Calculated properties

Formula	Space group	Theory	Mixing enthalpy with respect to Pm-3n MgO and Pm-3n ZnO [meV/atom]
Mg₅ZnO₆	P-4m2	PBE+D3(BJ)	-3.538